Calculated properties

Formula; Symmetry; System; Method; Remark; Result
trigonal F6GaNiTl; P312; neutral Li(i), 27-atom host supercell; PBEsol+DMFT; -; "largest long-lived d-shell local moment in the paramagnetic state 1.947 μB; largest unscreened (instantaneous) d-shell local moment 1.961 μB"
tetragonal MnRh2Sb; I4/mmm; -; PBEsol+DMFT; -; "largest long-lived d-shell local moment in the paramagnetic state 3.824 μB; largest unscreened (instantaneous) d-shell local moment 3.930 μB"
Hf6Fe5Rh; C2/m; Zn substituting for Fe (site 2 of 3), 1 in 10; PBEsol+DMFT; -; "largest long-lived d-shell local moment in the paramagnetic state 0.391 μB; largest unscreened (instantaneous) d-shell local moment 1.702 μB"
monoclinic MoN2WZr; Cc; -; PBEsol+DMFT; -; "largest long-lived d-shell local moment in the paramagnetic state 0.090 μB; largest unscreened (instantaneous) d-shell local moment 1.717 μB; effective mass enhancement 1.053"
cubic Co2InTa; Fm-3m; (110) facet, 4.3 Å thick; PBEsol+DMFT; -; "largest long-lived d-shell local moment in the paramagnetic state 0.242 μB; largest unscreened (instantaneous) d-shell local moment 1.467 μB; effective mass enhancement 1.288"
Rb2VSe5; C2; (001) surface, 14.8 Å film; PBEsol+DMFT; not the ground state; "largest long-lived d-shell local moment in the paramagnetic state 0.051 μB; largest unscreened (instantaneous) d-shell local moment 1.754 μB; effective mass enhancement 1.007"
rhombohedral FeLa2NaO6; R-3; -; PBEsol+DMFT; -; "largest long-lived d-shell local moment in the paramagnetic state 2.872 μB; largest unscreened (instantaneous) d-shell local moment 3.135 μB"
hexagonal Co2InNi2Sb; P-6m2; (11-20) facet, 4.2 Å thick; PBEsol+DMFT; not the ground state; "largest long-lived d-shell local moment in the paramagnetic state 0.941 μB; largest unscreened (instantaneous) d-shell local moment 1.608 μB; effective mass enhancement 2.594"